compound  system  theory  remark  highest filled level relative to the polar Pca21 film's (aligned at the anions) [eV]  lowest empty level relative to the polar Pca21 film's (aligned at the anions) [eV]
Ce-alloyed polar Pca2₁ ZrO2 with Ce on 6.25% of cation sites  0% biaxial strain relative to the polar phase's (001) plane, lowest-energy orientation for this phase, one Zr30Ce2O64 SQS cell  HSE06 on r2SCAN+rVV10 geometries  not checked against measurements  0.00  0.00
monoclinic HfO2, space group P21/c  in-plane lattice fixed to the polar phase's (011) plane at 0% biaxial strain, most stable orientation of this phase  HSE06 on r2SCAN+rVV10 geometries  not checked against measurements  -0.08  -0.21
tetragonal (P42/nmc) Hf0.5Zr0.5O2 with Mg on 3.12% of the cation sites and compensating vacancies on 1.56% of the O sites  clamped to the polar phase's (111) plane at 0% biaxial strain, in its own lowest orientation, one quasi-random Zr16Hf15MgO63 cell  HSE06 on r2SCAN+rVV10 geometries  not checked against measurements  -0.11  0.41
orthorhombic antipolar HfO2 (space group No. 61, Pbca) containing strontium on 3.12% of its cation sites and charge-balancing oxygen vacancies on 1.56% of its O sites  +1% biaxial strain relative to the polar phase's (001) plane, lowest-energy orientation for this phase, one Hf31SrO63 SQS cell  HSE06 on r2SCAN+rVV10 geometries  not checked against measurements  -0.07  0.58
orthorhombic antipolar Hf0.5Zr0.5O2 (space group No. 61, Pbca) containing aluminum on 6.25% of its cation sites and charge-balancing oxygen vacancies on 1.56% of its O sites  +1% biaxial strain relative to the polar phase's (111) plane, lowest-energy orientation for this phase, one Hf15Zr15Al2O63 SQS cell  HSE06 on r2SCAN+rVV10 geometries  not checked against measurements  -0.01  0.27
ZrO2 (polar orthorhombic Pca2₁) doped with Mg on 3.12% of the cation sublattice and charge-balanced by vacancies on 1.56% of O sites  +2% biaxial strain relative to the polar phase's (111) plane, lowest-energy orientation for this phase, one Zr31MgO63 SQS cell  HSE06 on r2SCAN+rVV10 geometries  not checked against measurements  0.00  0.00
antipolar Pbca phase of HfO2 with 6.25% Ti substitution on the cation sublattice  0% biaxial strain relative to the polar phase's (111) plane, lowest-energy orientation for this phase, one Hf30Ti2O64 SQS cell  HSE06 on r2SCAN+rVV10 geometries  not checked against measurements  -0.11  -0.11
Ce-doped Pbcn Hf0.5Zr0.5O2 (6.25 cat.% Ce)  0% biaxial strain relative to the polar phase's (001) plane, lowest-energy orientation for this phase, one Hf15Zr15Ce2O64 SQS cell  HSE06 on r2SCAN+rVV10 geometries  not checked against measurements  -0.32  -0.21
titanium-doped tetragonal-phase ZrO2 (P42/nmc), doping level 6.25% of cation sites  0% biaxial strain relative to the polar phase's (111) plane, lowest-energy orientation for this phase, one Zr30Ti2O64 SQS cell  HSE06 on r2SCAN+rVV10 geometries  not checked against measurements  -0.16  0.31
tetragonal (P42/nmc) Hf0.5Zr0.5O2 with La on 6.25% of the cation sites and compensating vacancies on 1.56% of the O sites  clamped to the polar phase's (001) plane at -3% biaxial strain, in its own lowest orientation, one quasi-random Hf15Zr15La2O63 cell  HSE06 on r2SCAN+rVV10 geometries  not checked against measurements; the tetragonal cell is distorted, and is tetragonal only on average  -0.13  0.25
antipolar orthorhombic (Pbca) Hf0.5Zr0.5O2 with Ge on 6.25% of the cation sites  clamped to the polar phase's (111) plane at +2% biaxial strain, in its own lowest orientation, one quasi-random Hf15Zr15Ge2O64 cell  HSE06 on r2SCAN+rVV10 geometries  not checked against measurements  0.07  -0.51
Ce-doped Pbcn HfO2 (6.25 cat.% Ce)  +1% biaxial strain relative to the polar phase's (111) plane, lowest-energy orientation for this phase, one Hf30Ce2O64 SQS cell  HSE06 on r2SCAN+rVV10 geometries  not checked against measurements  -0.21  -0.12
antipolar orthorhombic (Pbca) ZrO2 with Ba on 3.12% of the cation sites and compensating vacancies on 1.56% of the O sites  clamped to the polar phase's (001) plane at +3% biaxial strain, in its own lowest orientation, one quasi-random Zr31BaO63 cell  HSE06 on r2SCAN+rVV10 geometries  not checked against measurements  -0.15  0.02
Hf0.5Zr0.5O2 (polar orthorhombic Pca2₁) doped with Gd on 6.25% of the cation sublattice and charge-balanced by vacancies on 1.56% of O sites  0% biaxial strain relative to the polar phase's (001) plane, lowest-energy orientation for this phase, one Hf15Zr15Gd2O63 SQS cell  HSE06 on r2SCAN+rVV10 geometries  not checked against measurements; 4f levels left out  0.00  0.00
P42/nmc-phase ZrO2 whose cation sites are 6.25% Sc and whose O sites are 1.56% vacant, the vacancies compensating the dopant  +1% biaxial strain relative to the polar phase's (001) plane, lowest-energy orientation for this phase, one Zr30Sc2O63 SQS cell  HSE06 on r2SCAN+rVV10 geometries  not checked against measurements  -0.13  0.37